clean p(2×2)-reconstructed Si0.5Ge0.5(100) surface with asymmetric dimers, Zr atom (bonded to 4 Cl, and to 2 Ge of the surface) of intact adsorbed ZrCl4, θ = 0.82 nm⁻² by r²SCAN ΔSCF on r²SCAN+rVV10 geometries (remark: its lab check passed, but had no case like this; one random arrangement of the alloy; its calibration, in a metal, may not carry over; less sure, as electrons probably drifted into a level that the hole pulls down; less sure for a transition metal in a compound) => Zr 3d5/2 BE (vs. E_vac of the adsorbate-free surface, one-point calibration to experiment) 186.62 eV